SrCuMnSe3 (space group P21/m) by DFT (r2SCAN) (remark: has imaginary modes; without LO-TO splitting) => ω_max(Γ) 220 cm-1
orthorhombic ordered Mg0.75Hg0.25S (space group Pmn2_1, #31) by DFT (r2SCAN) => static relative permittivity 8.3
tetragonal BaCu2As2 (space group I4/mmm, #139) by DFT (r2SCAN) => ħω_max 25 meV
orthorhombic GeRuSe (space group Pmn2_1, #31) by DFT (r2SCAN) => peak electromechanical coupling k² of the shear thickness mode 1.3 %, maximum e31,f 0.34 C m⁻², max. energy harvesting FoM 0.42 GPa
hexagonal WMoSe4 (space group P-6m2, #187) by r²SCAN+rVV10 and r²SCAN => ν of the strongest IR band 287 cm-1, maximum IR mode intensity 85.5 km/mol, total intensity of the IR-active modes 125 km/mol, max. polar LO freq. 355 cm-1
orthorhombic CuBSeS (space group I2_12_12_1, #24) by DFT (r2SCAN) => mean Cu on-site force constant 81 N/m, mean B on-site force constant 198 N/m, mean Se on-site force constant 215 N/m, mean S on-site force constant 216 N/m
Mg6ZrS8 (space group Fm-3m), at 600 K by DFT (r2SCAN) => median phonon mean free path for heat conduction 9.5 nm, median vg of heat-carrying phonons 3.3 km s⁻¹, median phonon lifetime (heat-carrying modes) 2.5 ps
monoclinic Ca2PtScO6 (space group P2_1/c, #14) by DFT (r2SCAN) => root-mean-square displacement of scandium atoms along a at 298 K 0.065 angstrom, b-axis RMS displacement of Sc at 298 K 0.064 angstrom, square root of the c-axis mean-square displacement (MSD) of Sc at 298 K 0.064 angstrom, root-mean-square displacement of oxygen atoms along a at 298 K 0.081 angstrom, b-axis RMS displacement of O at 298 K 0.081 angstrom, square root of the c-axis mean-square displacement (MSD) of O at 298 K 0.082 angstrom
tetragonal BaSm2PtO5 (space group P4/mbm, #127) by DFT (r2SCAN) => high-frequency dielectric constant 5.17, ε0 − ε∞ 18.1, real part of the refractive index 2.27, Δn 0.085, reflectance in the transparent region below the gap 0.151, electronic contribution to the polarizability 18.3 Å³ per formula unit
trigonal MnTi2S6 (space group P-3m1, #164) by r²SCAN+U+rVV10 and HSE06 => static relative permittivity 42.7
Ca6FeN5 (space group P63/mcm) by r²SCAN and HSE06 => high-frequency dielectric constant 5.24, ε0 − ε∞ 8.30, real part of the refractive index 2.29, Δn 0.179, reflectance in the transparent region below the gap 0.154, electronic contribution to the polarizability 28.4 Å³ per formula unit
orthorhombic ordered Mg0.5Hg0.5S (space group Pmc2_1, #26), at 300 kelvin by DFT (r2SCAN) => median phonon mean free path for heat conduction 8.7 nm, median vg of heat-carrying phonons 1.8 km s⁻¹, median phonon lifetime (heat-carrying modes) 4.2 ps